First-principles data

| crystal | case | functional | remark | lowest principal static permittivity | middle principal static permittivity | highest principal static permittivity |
|---|---|---|---|---|---|---|
| SrZrO₃ perovskite with 2 Nb on Zr sites and 1 strontium vacancy per 8 f.u. | most stable configuration found, fully relaxed, P1 symmetry, pseudocubic a ≤ b ≤ c, clamped single-domain values at 0 K | DFT-LDA | the same calculation in r2SCAN+rVV10 missed its lab check; the cell is polar, so this may be a frozen ferroelectric's response | 39.6 | 48.8 | 51.0 |
| (Y, Sb) co-doped anatase TiO₂ (1 Y_Ti + 1 Sb_Ti in 16 f.u.) | lowest in energy of the arrangements tried, relaxed to σ_ij = 0, C2 space group, ideal anatase frame with a ≤ b, one domain, fixed-strain response at 0 K | DFT-LDA | the same calculation in r2SCAN+rVV10 missed its lab check; the cell is polar, so this may be a frozen ferroelectric's response | 22.8 | 69.2 | 75.8 |
| rutile TiO₂ with 1 Ti replaced by Zn and 1 by W in a supercell of 16 formula units | lowest-energy arrangement found, fully relaxed cell, space group Fmm2, ideal rutile cell axes a ≤ b, monodomain at 0 K, strain held fixed | DFT-LDA | the same calculation in r2SCAN+rVV10 missed its lab check; functionals disagree over twofold along one direction; undoped rutile TiO2 comes out much too soft | 178 | 215 | 262 |
| perovskite SrTiO3 with 1 Ca for Sr and 1 Hf for Ti in 8 formula units | one quasi-random cell, stress-free, space group P1, pseudocubic axes a ≤ b ≤ c, single domain at 0 K and fixed strain | r2SCAN+rVV10 with PBEsol's Born charges and ε∞ | this method missed its lab check; the perovskite cell's tilts and polarity may come from its cation order; functionals disagree over twofold along one direction; the cell is polar, so this may be a frozen ferroelectric's response; omits the quantum motion that keeps real SrTiO3 non-polar | 79.3 | 127 | 166 |
| rutile TiO₂ with 2 Ti replaced by Mg and 4 by Sb in a supercell of 12 formula units | lowest arrangement found, stress-free, space group Pmmn, the ideal rutile cell's axes a ≤ b, single domain at 0 K and fixed strain | GGA-PBEsol | the same calculation in r2SCAN+rVV10 missed its lab check; undoped rutile TiO2 comes out much too soft | 22.5 | 39.0 | 48.7 |
| 2 Al_Mg + 2 N_O in 16-formula-unit rock-salt MgO | lowest arrangement found, stress-free, space group Fmmm, pseudocubic axes a ≤ b ≤ c, single domain at 0 K and fixed strain | DFT-LDA | the same calculation in r2SCAN+rVV10 missed its lab check; r2SCAN+rVV10 misses the rise in permittivity seen in real (Be,Mg)O films | 11.4 | 11.9 | 12.0 |